Compound	Symmetry	Case	Theory	Remark	Result
initially clean a-HfO2 after O → 2 F exchange at 7.5 O sites per nm²	-	1.20 nm² surface cell	r2SCAN+rVV10	a rebuilt layer, which a real surface needn't reach; from a provisional projection; one patch of a glass that a learned potential made; the slab may be too thin	⟨ICOHP⟩ of intact Hf–O back bonds, before modification, surface Hf sites taking up 1 added F -4.48 eV; ICOHP_avg,after of retained Hf–O back bonds for surface Hf coordinated by 1 added F -4.84 eV
Al-for-Ti substitution at the (113) twin interface in TiSi2 with the C54 structure	-	substituting on the most compressed Ti site, one solute atom per 0.72 nm², with a the shortest axis and c the longest	r²SCAN	not checked against measurements	energy change on moving the solute from a substitutional site in bulk TiSi2 to the segregation site -0.19 eV
the reactant complex of the gas-phase protolysis Zn(C2H5)2 + CH3OH → Zn(C2H5)(CH3O) + C2H6	-	singlet	ωB97X-D3(BJ)	-	zinc–carbon distance for the bond that the reaction cleaves 1.98 Å; Mayer bond order of the Zn–C bond broken in the reaction 0.95; hydrogen–oxygen distance for the bond that the reaction cleaves 0.96 Å; Mayer bond order of the H–O bond broken in the reaction 0.95; Zn–O distance (bond formed in the reaction) 2.35 Å; Mayer bond order of the Zn–O bond formed in the reaction 0.14
diamond cubic Si	Fd-3m	Ge on Si's site next to interstitial C, charge +1, spin 1/2, about Cs symmetry, nucleus: Si with 4 Si at 2.34 to 2.36 Å, 3.31 Å from the atom with the most spin, mean of 2 alike	HSE	sensitive to the k-mesh; rough, as it's sensitive to the k-mesh; the isotropic part lacks core polarization	²⁹Si isotropic hf coupling (A_xx + A_yy + A_zz)/3 -26.7 MHz; anisotropic part b of the silicon-29 hyperfine interaction (where A∥ = a + 2b) -5.14 MHz
bare W(110) surface	-	reaction HfCp(NMe2)3 → C11H22HfN3* + H* (by C-H scission; HfCp(NMe2)3 = (cyclopentadienyl)tris(dimethylamido)hafnium) at a full inhibitor layer of acetylacetone (enol) (bound by Hacac → C5H7O2* + ½ H2; 2.7 per nm²), less one molecule per cell,, 1.48 nm² supercell	rev-vdW-DF2//r2SCAN+rVV10	not checked against measurements	energy of the transition state with respect to the separated reactants -0.73 eV; reaction barrier from the adsorbed state 1.11 eV; change in transition-state energy on inhibition, inhibited minus uninhibited, most favourable site on each surface 1.94 eV; E(adsorbed products) − E(separated reactants) -1.73 eV
4H-SiC	-	nearest-neighbor P_{C}–N_{i} pair, 4H polytype, charge 0, C1 symmetry, local vibrational mode: the highest of 2 found about its light atoms, an asymmetric C-N-Si stretch	r²SCAN	-	harmonic wavenumber shift Δν for ¹⁵N-for-¹⁴N substitution at the defect's nitrogen atom -28.1 cm⁻¹; Δν_harm (¹²C→¹³C, one C at 1.43 Å from defect N) -13.0 cm⁻¹
MoOF2 adsorbed on Mo(321)	-	-	detailed balance with unit sticking on rev-vdW-DF2	this method missed its lab check on binding energies; some starts fell apart, so it may be short-lived	log10(k_d/s⁻¹) for desorption at 200 °C -38.9; log10(k_d/s⁻¹) for desorption at 300 °C -28.8; log10(k_d/s⁻¹) for desorption at 400 °C -21.8
the reaction SiClF2* → SiF2* + Cl* on Si-terminated MnP-type RhSi(011) (axes b < a < c)	-	-	optB88-vdW//rev-vdW-DF2	not checked against measurements	reaction energy with each species adsorbed separately -0.46 eV
one Sr interstitial in FSG (SiOF) with 7% F	-	q = 0, average of the lowest-energy sites of the cells	r2SCAN+rVV10 on r2SCAN geometries	not checked against measurements; the glass is a bond-switching model	E_sol vs. bulk Sr -0.82 eV; solution energy relative to a free Sr atom -2.79 eV
amorphous InGaZnO4 with an OH coverage of 6.9 nm⁻²	-	etch step *Ga + *OH + HBr(g) → *Ga-Br + H2O(g) (HBr turning OH into H2O, with its Br going to Ga), 1.16 nm² surface cell	ωB97M-V//r2SCAN+rVV10	not checked against measurements; one patch of a glass that a learned potential made; the surface is metastable, as it has a lower form	adsorption energy before reaction (negative if bound) -0.35 eV; overall reaction energy, separated reactants to separated products -0.93 eV; final-state energy before desorption, relative to the separated reactants -1.58 eV; product desorption energy 0.65 eV
the reaction Sc(Me-amd)(Cp)* → Sc(Cp)* + Me-amd* on Al/Sc-terminated Al3Sc(111)	-	Me-amd: N,N'-dimethylacetamidinate	harmonic transition-state theory on optB88-vdW//rev-vdW-DF2	the same calculation in rev-vdW-DF2 missed its lab check on barriers; no saddle, and the path may rise further	log10 of the forward rate constant in s⁻¹ at 200 °C 5.0; log10 of the forward rate constant in s⁻¹ at 300 °C 6.2; log10 of the forward rate constant in s⁻¹ at 400 °C 7.0; log10 of the reverse rate coefficient in s⁻¹ per surface site at 300 °C, for unit coverages of the reacting species 12.3
Sn-doped β-Ga2O3 (C2/m, 8.33% of Ga sites substituted, 3.2×10²¹ cm⁻³)	-	neutral dopant in a periodic supercell, site coordinated by 6 O, undoped r2SCAN lattice parameters, C_s site symmetry, without SOC	LAK on r2SCAN geometries	not checked against measurements	doping-induced valence band edge shift (aligned at the host cores) -0.131 eV; Bloch spectral weight of the VB edge 94 %; projection of the VBM state onto Sn 0.2 %; change in CBM energy due to doping, with the host atom cores as reference -0.257 eV; unfolded spectral weight of the conduction band minimum 98 %; Sn character at the bottom of the conduction band 9.6 %
gaseous FeOCl⁺	-	quintet, cation of: chlorooxoiron	ωB97M-V//ωB97X-D3(BJ)	the triplet is spin-contaminated, so the true gap may differ much	ΔE(quintet → triplet) excluding zero-point energy 0.40 eV
threefold-coordinated N with a dangling bond (bonded to three Ga) near the Al2SiO5/GaN(0001) interface	-	1.1 Å into the GaN from interface 2, the N face, (000-1), of GaN against Al2SiO5, total charge 0, reaction: N• + H2 → N-H + H	HSE	one path at one site in one model; the start was held apart, and is no minimum; the released atom ends up bonded, not free; not checked against measurements	energy change of the reaction (products minus reactants) -0.97 eV
Ru(10-15) with adsorbed CH3C(CH2)CH3	-	-	rev-vdW-DF2	this method missed its lab check on binding energies	ΔG_ads (harmonic approximation, 200 °C, 10 Pa) -0.56 eV; ΔG_ads (harmonic approximation, 300 °C, 10 Pa) -0.30 eV; ΔG_ads (harmonic approximation, 400 °C, 10 Pa) -0.05 eV
amorphous In-Ga-Zn oxide (In:Ga:Zn = 1:1:2)	-	Ga atom (bonded to 4 O; 3.82 Å from the defect) at interstitial H (charge +1; as a hydroxyl; nearest metals Zn at 2.3 Å, In at 2.5 Å, Zn at 2.6 Å, In at 2.7 Å and Zn at 3.2 Å)	r²SCAN	such values missed their lab check; a learned potential made the glass	⁷¹Ga quadrupolar coupling constant C_Q -18.0 MHz; quadrupole asymmetry parameter η 0.88